compound & symmetry & system & functional & result \\
\hline
YCu$_{3}$B$_{2}$ & P6/mmm, No. 191 & - & SevenNet-0 (machine-learned potential) & lowest optical-branch frequency at the BZ center (negative for an imaginary mode) 118.8 cm^-1 \\
C$_{16}$H$_{11}$BrO & P2$_{1}$/c, No. 14 & at 1.5 GPa & HISS & calculated minimum direct energy gap 2.795 eV; directional harmonic mean hole mass ⟨1/m$_{h}$*⟩⁻¹ 2.895 m0 \\